Simulation summary

NiLaN (P42/mmc) / r²SCAN+rVV10 / DOS within ~0.4 eV of EF: 0.474 states/eV per atom
CaAu2Ge2 (I4/mmm), neutral Ca-on-Au antisite, 25-atom cell / r²SCAN+SOC / DOS within ~0.4 eV of EF: 0.287 states/eV per atom
GaZnAg2Sc4 (R-3m), Ta replacing Sc (Ta_Sc) (next to 4 Ag, 3 Ga and 1 Zn), sublattice concentration 1/16 / HSE03 / DOS within ~0.4 eV of EF: 0.610 states/eV per atom
Sn3In5Au4 (I-42m), Hg replacing In (Hg_In) (site 3 of 3), doped with 10% mercury / HSE06 hybrid DFT / DOS within ~0.4 eV of EF: 0.287 states/eV per atom
TiNbAlN (P-6m2), neutral Ti interstitial, 32-atom cell / DFT (PBEsol) / DOS within ~0.4 eV of EF: 0.501 states/eV per atom
AlPd6Mo (P4/mmm), Sn replacing Al (Sn_Al), sublattice concentration 1/4 / r2SCAN meta-GGA / DOS within ~0.4 eV of EF: 0.544 states/eV per atom / spin polarization P close to the Fermi level: 38.04 % / highest spin magnetic moment among all atomic sites: 1.057 Bohr magnetons
MnCeSi (P4/nmm), Ga replacing Si (Ga_Si), sublattice concentration 1/8 / DFT (PBEsol) / DOS within ~0.4 eV of EF: 1.982 states/eV per atom
B2 PdMn (Pm-3m) / r²SCAN+rVV10 / DOS within ~0.4 eV of EF: 0.474 states/eV per atom / highest spin magnetic moment among all atomic sites: 4.260 Bohr magnetons [experimental value: PdMn (CuAuI type, P4/mmm): ordered moment = 4.4 μB (for Mn, 298 K, neutron diffraction)]
Co4LaCaP4 (P4/mmm), neutral Ca vacancy (V_Ca), calculated in a cell of 40 atoms / DFT (PBEsol) / DOS within ~0.4 eV of EF: 0.732 states/eV per atom / spin polarization P close to the Fermi level: 13.96 % / total magnetization of the cell: 7.342 Bohr magnetons / highest spin magnetic moment among all atomic sites: 0.470 Bohr magnetons
ordered Ge0.5Si4.5C (Pmm2) / r²SCAN+D3(BJ)-ATM / DOS within ~0.4 eV of EF: 0.043 states/eV per atom
Sc4SbTe3 (I4/mmm), neutral interstitial Sc (Sc_i), calculated in a cell of 32 atoms / r²SCAN-L / DOS within ~0.4 eV of EF: 0.758 states/eV per atom
SnPtRh2 (P4/mmm), neutral Pt vacancy (V_Pt), calculated in a cell of 32 atoms / r²SCAN+SOC / DOS within ~0.4 eV of EF: 0.829 states/eV per atom